Simulation summary

With r²SCAN with HSE06 band edges, we obtain for an Al atom occupying a La lattice site in C-type lanthana (at the 24d position, 6 × O at ⟨d⟩ = 2.45 Å) (remark: the carriers may be the host's own; a charge may not be stable; a further charge may be stable) an upper limit of the stable charge-state range of 2 e.